DFT results

Q: What does ωB97M(2)//PBE0-D3(BJ) give for the gas-phase reaction TeCl(OMe) → TeCl + OMe (remark: not checked against measurements; spin-orbit coupling is treated only roughly)?
A: The BDE_298 is 224.5 kJ/mol.

Task: estimate the ωB97M-V//PBE0-D3(BJ) result for the gas-phase reaction Zr(OMe)3(OiPr) → Zr(OMe)3 + OiPr (remark: not checked against measurements).
Answer: BDE_298 475.0 kJ/mol, Gibbs free energy change of the reaction at 298 K and 1 bar 420 kJ/mol, Gibbs free energy change of the reaction at 500 K and 1 bar 378 kJ/mol and Gibbs free energy change of the reaction at 700 K and 1 bar 336 kJ/mol

Q: What does CCSD(T)//PBE0-D3(BJ) give for the gas-phase reaction MgCp2(py) → MgCp2 + pyridine (py: pyridine) (remark: not checked against measurements)?
A: The BDE_298 is 40.2 kJ/mol.

Task: estimate the CCSD(T)//PBE0-D3(BJ) result for the gas-phase reaction AlH3(SMe2) → AlH3 + Me2S.
Answer: BDE_298 86.9 kJ/mol

Q: What does r2SCAN-D4//PBE0-D3(BJ) give for the gas-phase reaction AlMe3(PH3) → AlMe3 + PH3 (remark: this method missed its lab check)?
A: The BDE_298 is 45.0 kJ/mol.

Task: estimate the r2SCAN-D4//PBE0-D3(BJ) result for the gas-phase reaction Si(CH2tBu)Cl3 → SiCl3 + CH2tBu.
Answer: BDE_298 340.8 kJ/mol

Task: estimate the ωB97M(2)//PBE0-D3(BJ) result for the gas-phase reaction Al(NMe2)(OiPr)2 → Al(NMe2)(OiPr) + OiPr (remark: not checked against measurements).
Answer: BDE_298 484.4 kJ/mol

Q: What does r2SCAN-D4//PBE0-D3(BJ) give for the gas-phase reaction AlF2Cl → AlF2 + Cl (remark: not checked against measurements)?
A: The BDE_298 is 477.6 kJ/mol.

Task: estimate the ωB97M-V//PBE0-D3(BJ) result for the gas-phase reaction AsMe2Cl → AsMe2 + Cl.
Answer: BDE_298 338.0 kJ/mol, Gibbs free energy change of the reaction at 298 K and 1 bar 299 kJ/mol, Gibbs free energy change of the reaction at 500 K and 1 bar 272 kJ/mol and Gibbs free energy change of the reaction at 700 K and 1 bar 246 kJ/mol

Task: estimate the PBE0-D3(BJ) result for the gas-phase reaction SnF3 → SnF2 + F.
Answer: BDE_298 254.0 kJ/mol and reaction entropy change at 298 K, 1 bar 125 J/(mol K)

Q: What does r2SCAN-D4//PBE0-D3(BJ) give for the gas-phase reaction ZnCl(hfac) → ZnCl + hfac (hfac: hexafluoroacetylacetonato) (remark: not checked against measurements)?
A: The BDE_298 is 407.7 kJ/mol.

Task: estimate the r2SCAN-D4//PBE0-D3(BJ) result for the gas-phase reaction Ir(EtCp)(cod) → Ir(cod) + EtCp (cod: 1,5-cyclooctadiene) (remark: not checked against measurements).
Answer: BDE_298 447.7 kJ/mol

Q: What does CCSD(T)//PBE0-D3(BJ) give for the gas-phase reaction NiCl2(NH2Me) → NiCl2 + MeNH2 (remark: the program warned about an electronic state)?
A: The BDE_298 is 153.4 kJ/mol.

Task: estimate the ωB97M-V//PBE0-D3(BJ) result for the gas-phase reaction InF3(NMe3) → InF3 + NMe3 (remark: this method missed its lab check).
Answer: BDE_298 163.5 kJ/mol, Gibbs free energy change of the reaction at 298 K and 1 bar 117 kJ/mol, Gibbs free energy change of the reaction at 500 K and 1 bar 83 kJ/mol and Gibbs free energy change of the reaction at 700 K and 1 bar 50 kJ/mol

Task: estimate the ωB97M-V//PBE0-D3(BJ) result for the gas-phase reaction Zn(NH2)(NMe2) → Zn(NH2) + NMe2 (remark: not checked against measurements).
Answer: BDE_298 289.2 kJ/mol, Gibbs free energy change of the reaction at 298 K and 1 bar 239 kJ/mol, Gibbs free energy change of the reaction at 500 K and 1 bar 204 kJ/mol and Gibbs free energy change of the reaction at 700 K and 1 bar 170 kJ/mol

Task: estimate the PBE0-D3(BJ) result for the gas-phase reaction TiCl2(OH)2 → TiCl(OH)2 + Cl.
Answer: BDE_298 390.6 kJ/mol and reaction entropy change at 298 K, 1 bar 139 J/(mol K)